Calculated properties

- intermetallic CaMgAg₂Al₂ (space group No. 164): LDA (remark: doubtful: it includes the strain energy of another functional's geometry) formation enthalpy -0.27 eV atom⁻¹